crystal & symmetry & system & theory & theoretical E_gap [eV] \\
\hline
Ga2AlAs3 & Imm2, no. 44 & - & DFT (PBEsol) & 0.9 \\
Cs3Rb2Br2I3 & I4/mmm & +2.4% uniaxial strain along [001] & RPBE & 4.1 \\
Zn2SSe & P3m1, no. 156 & - & GW (G0W0@PBE) & 2.4 \\
Co3NiSi4 & R3, no. 146 & (0001)-plane biaxial strain: -1.5% & r2SCAN meta-GGA & 0.0 \\